DFT results

optB86b-vdW on r2SCAN geometries predicts that Ir impurity in Zr [No. 194] (remark: the same calculation in r2SCAN missed its lab check; this route is in doubt) has an equilibrium interstitial diffusion activation energy Q, measured from its lowest-energy site of 1.24 eV.
rev-vdW-DF2 predicts that the reaction SiH3N(CH3)2* → N(CH3)2* + SiH3* on Si-terminated IrSi(011) (axes b < a < c) precovered with 7.6 Cl per nm² (1.57 nm² cell) (remark: this method missed its lab check on clean surfaces' barriers; the layer rearranges into a higher form than its reference, and a lower one may exist) has a TS energy vs. gas-phase reactant of 1.47 eV.